DFT results

r2SCAN+rVV10 predicts that a loss peak (mostly the B-O stretch of O bonded to B and Si) in the infrared difference spectrum (after less before, reacting groups only, field normal to the surface, 20 cm-1 line width) of the step B-O-H* + HfCl4 → B-O-HfCl3* + HCl (earlier: BCl3 binds at O-H and loses Cl as HCl, then H2O replaces the grafted group's Cl with OH, releasing HCl (twice)) on OH-terminated α-cristobalite SiO2(101) with 4.9 single Si-OH groups per nm² (1.6 nm² surface cell) (remark: such values missed their lab check in r2SCAN+rVV10; the product may have lower forms) has a harmonic wavenumber of 1428 cm-1.